vacuum-separated Hf0.5Zr0.5O2 (-111) slab containing 6 cation layers and constructed from the monoclinic structure (space group P21/c), Hf and Zr in alternate planes, bare, 2 Sm on Hf sites and 1 O vacancy per 44 Å² cell, dopants in the outermost cation layer by r²SCAN+rVV10 (remark: not checked against measurements) → samarium dissolution energy (bixbyite Sm2O3 in, monoclinic HfO2 out) -0.476 eV per Sm, dopant-induced shift in the vacuum-level step ΔE_vac (dopant side minus far side) -1.25 eV